DFT results

H interstitial at the asymmetric 70° (10 -6 -4 1)/(8 -6 -2 -9) grain boundary in hcp Ru, site ranked 102 of 112 from the most stable by a learned potential, 0.99 solute atoms per nm²
functional: DFT-PBEsol
remark: not checked against measurements
segregation energy vs. lowest-energy bulk site in Ru (E_seg < 0: bound): 0.49 eV